DFT results

With hybrid DFT (HSE06), we obtain for a (001) slab of inverse perovskite Ba3SiO (3.7-Å-thick slab) an electron affinity of 1.9 eV.
Calculations on the (100) surface of Hg2Zn3S5 in Imm2 (5.9 Å film) with r²SCAN+rVV10 yield an electron affinity of 4.1 eV.
Calculations on the (010) surface of In2S3 in Fddd (8.0 Å film) with DFT (PBEsol) yield an electron affinity of 5.0 eV.
Calculations on an isolated sheet of Pt3S2Te2Se2 with hybrid DFT (HSE06) yield an electron affinity of 4.2 eV.